* AlFeRuTa (#216), Os(Fe), substituted fraction x = 1/8: DD-r2SCANH calculated maximum bandgap in the neighbourhood of the Fermi energy 0.639 eV, calculated ε(lowest unoccupied) − ε(highest occupied) 0.639 eV
* NiPt4V5 (#123): DFT-HSE06 near-Fermi-level density of states (DOS, window half-width ≈ 0.2 eV) 0.553 states/eV per atom
* SrAu10Zn2 (P-1), neutral Au interstitial, 26-atom cell, from the pure elements: PET-OMAD-S (machine-learned potential) defect formation energy 1.8 eV
* InCu5 (#189), (10-10) surface plane, 7.9 Å thick layer: SG4 electron work function 4.4 eV
* Ta2NbSe3 (R32): DFT-PBEsol near-Fermi-level density of states (DOS, window half-width ≈ 0.4 eV) 0.697 states/eV per atom, modulus of rigidity (Hill average) 80.57 GPa, aggregate Young's modulus Y (VRH) 209.5 GPa, highest Γ-point phonon frequency of the simulation cell 262.0 cm-1, VRH Poisson's ratio 0.300, polycrystalline longitudinal sound velocity 5.038 km/s
* Al3Pt2Sr2 (#12): DFT-PBEsol min. optical phonon freq. at Γ (imag. as negative) 69.69 cm-1
* Cu2Ni7 (#162), (11-20) surface plane, 6.4 Å thick layer: DFT-PBEsol near-Fermi-level density of states (DOS, window half-width ≈ 0.2 eV) 1.544 states/eV per atom, spin polarisation of the electronic states near the Fermi level -75.88 %, largest atomic spin magnetic moment 0.724 μB
* BaY2S3 (P-3m1), (10-10) surface, 13.8 Å film: optPBE-vdW near-Fermi-level density of states (DOS, window half-width ≈ 0.2 eV) 0.472 states/eV per atom